Q: What does r2SCAN molecular dynamics give for the recoil ejection of SiO from the surface of H-terminated Si₀.₅Ge₀.₅(100)-(2×1), one H per dimer atom, with added O at 19.6 nm⁻² (kick along the outward normal to the group SiO as a whole with ligands that it shared with its neighbours, which has 2 Si-O, 1 Si-Ge and 1 O-Si bonds to the surface and whose Si lies 4.75 Å below the highest atom, 1.22 nm² cell at 0 K, one trajectory after a recoil of 16.37 eV) (remark: may be off, as the trajectory didn't conserve energy well)?
A: The maximum restoring force on SiO is 9.57 eV/Å, the SiO height relative to its initial position at maximum force is 0.79 angstrom, the off-normal angle of the SiO trajectory as it gets clear of the surface is 45 deg, the in-plane translational energy of SiO on leaving the surface is 0.43 eV, the internal (rotational + vibrational) kinetic energy of the ejected SiO as it comes clear is 0.48 eV and the total kinetic energy of the slab atoms at the moment the SiO comes clear is 4.54 eV.